Calculated properties

1. tetragonal Cd2SiSnSr in No. 107: DFT (PBEsol) E_f -0.27 eV/atom
2. cubic Au3In in No. 221: optB86b-vdW N(E) within ~0.2 eV of E_F 0.323 states/eV per atom, mean Fermi velocity ⟨v_F⟩ 11.40 10⁵ m/s
3. RuGe2 in C2/m, at 20 GPa: DFT (PBEsol) lowest optical phonon frequency at Γ (imaginary shown as negative) 143.0 cm-1
4. rhombohedral Al3As5BGa in No. 160, (0001) biaxial strain, ε = -0.75%: hybrid DFT (HSE06) theoretical E_g (direct) 0.940 eV, ΔE vs. the undeformed cell 1.323 meV atom⁻¹, mean in-plane stress (negative in compression) -1.354 GPa